First-principles data

[r2SCAN meta-GGA] bixbyite In2O3, substitutional sulfur impurity at the oxygen site (S_O), global-minimum configuration found for each charge state (remark: not checked against measurements): lowest of the three principal elastic dipole components, charge +2, Fermi level pinned to the VBM (positive = lattice dilation) = 10.4 eV, middle principal elastic dipole moment at charge +2, Fermi level at VBM (sign convention: positive expands the crystal) = 14.8 eV, largest eigenvalue of the defect force-dipole tensor at charge +2, with the Fermi level at the valence band edge (positive when the defect expands the lattice) = 23.8 eV
[PBE0-D3(BJ)/SMD//B3LYP-D4 with 12 explicit outer waters] the aqueous equilibrium [Ge(C4H4O6)(OH)3(H2O)]⁻ ⇌ [Ge(C4H3O6)(OH)3]²⁻ + H2O + H⁺, ligand, in any protonation state: L-tartrate (remark: the same calculation in ωB97M-V/SMD missed its lab check; the method's mean absolute error on like measurements is 2.2 log units): pKa (25 °C) = 4.2
[RPBE-D3//r2SCAN+rVV10] Al(NMe2)3 adsorbed on amorphous SiO2 with 4.1 OH per nm², undissociated, 0.69 molecules/nm² (remark: the same calculation in r2SCAN+rVV10 missed its lab check; one small patch, and a learned potential made the glass; counts from the monomer, though the vapour can be largely dimers; the surface is metastable, as it has a lower form; at best metastable, as a reacted form is lower in r2SCAN+rVV10): binding energy to the surface (negative if bound) = -1.11 eV
[HSE06 on r2SCAN geometries] GaN (space group P63mc), Cd on Ga's site at the I1 stacking fault on (0001), charge -1 (remark: not checked against measurements): dopant segregation energy at the site closest to the fault plane, taken from the side of the polar fault with the lower dopant energy, negative values meaning segregation is favored = 0.058 eV, dopant segregation energy at the most favorable site near the fault, taken from the side of the polar fault with the lower dopant energy, negative values meaning segregation is favored = -0.005 eV
[HSE06-D3(BJ)//r2SCAN+rVV10] ZnF2(s) (space group P42/mnm), etch reaction ZnF2(s) + HCOOH(g) → ZnF(HCOO)(g) + HF(g) (remark: only r2SCAN+rVV10 has a lab check's verdict): overall reaction energy per atom removed = 2.40 eV
[r2SCAN meta-GGA] polar orthorhombic HfO2 (space group Pca21), titanium interstitial migration, path: the lowest for long-range travel along one line, charge +2 (remark: depends on the cell's size; a change of spin could lower the barrier; the supercell may bias an open shell's anisotropy; not checked against measurements): dE_m/dε for in-plane biaxial strain, (001) plane (ε > 0 in tension) = -20 meV/%, slope of the hopping barrier versus tensile strain for uniaxial loading along [100] = -10 meV/%
[HISS] an O vacancy in amorphous InGaZnO4 (cooled at 3 K/ps), 168-atom sample no. 2, Fermi level at the conduction band minimum, against ½O2 (remark: a learned potential made the glass; not checked against measurements): lowest defect formation energy over all sites, charge state +2 = 3.23 eV, lowest defect formation energy over all sites, charge state 0 = 3.30 eV
[r2SCAN+rVV10] antipolar orthorhombic Pbca ZrO2 with cation fractions of 6.25% lutetium and 6.25% niobium, fully relaxed Zr28Lu2Nb2O64 supercell, one special quasi-random structure: effective coordination of O atoms = 3.4, mean bond length at O sites = 2.142 Å
[ωB97M-V//ωB97X-D3(BJ)] the gas-phase dissociative electron attachment e⁻ + CuCp(OH) → Cu(OH) + Cp⁻ (remark: not checked against measurements; the double hybrid and the other functionals disagree): thermochemical threshold E_th(0 K) = 0.28 eV
[ωB97M-V//ωB97X-D3(BJ)] the gas-phase ion-pair formation e⁻ + Al(EtCp)Me2 → AlMe2⁺ + EtCp⁻ + e⁻ (remark: not checked against measurements): thermochemical threshold E_th(0 K) = 7.82 eV
[LAK on r2SCAN geometries] In-Ga-O in the amorphous phase (In:Ga at. ratio 1:2), Ga atom (bonded to 5 O; 2.96 Å from the defect) at interstitial H (charge +1; as a hydroxyl; nearest metals Ga at 2.4 Å, Ga at 2.4 Å, Ga at 2.7 Å, Ga at 2.8 Å and Ga at 3.0 Å) (remark: such values missed their lab check; a learned potential made the glass; includes a lasting rearrangement of the glass): gallium-71 quadrupolar coupling C_Q = 21.8 MHz
[HSE06 hybrid DFT] beta-Si3N4, substitutional platinum impurity at the silicon site (Pt_Si), spin state with total moment 0 μB for defect charge 0 and 1 μB for defect charge -1: configuration-coordinate difference ΔQ between the q = 0 and q = -1 equilibrium geometries = 3.26 amu^½ Å, maximum displacement of any atom between the q = 0 and q = -1 geometries = 0.29 Å